Simulation summary

r2SCAN with half a core hole gives an O atom (neighbours Ga at 1.84 Å (which has 4 O), In at 2.08 Å (5 O), In at 2.13 Å (5 O)) in amorphous InGaZnO4 of low density (4.75 g/cm³) (defect-free, quenched sample 4, 1 eV broadening, energy scale calibrated to ZnO's measured peak) (remark: such values missed their lab check; a learned potential made the glass) an oxygen K-edge XAS onset (0.25 Mb cross-section threshold) of 531.11 eV, an O K-edge XAS centroid (528–548 eV) of 538.92 eV, a 1st peak energy in O K-XANES (of 3 peaks) of 534.2 eV, an O K-edge NEXAFS peak energy (2nd peak out of 3) of 539.0 eV and an oxygen K-edge NEXAFS peak position (3rd peak out of 3) of 545.5 eV.